Simulation summary

We ran HSE06 hybrid DFT on a vanadium-on-aluminum substitution in gallium aluminum antimonide (GaAlSb₂) (space group P4̄m2, #115) (alloy with ordered site occupancies) and found that its distance from the V atom to its nearest neighbour, Sb (charge 0) is 2.67 Å, its displacement of the V atom from the lattice site (charge 0) is 0.04 Å, its distance from the V atom to its nearest neighbour, Sb (charge -1) is 2.70 Å and its displacement of the V atom from the lattice site (charge -1) is 0.15 Å.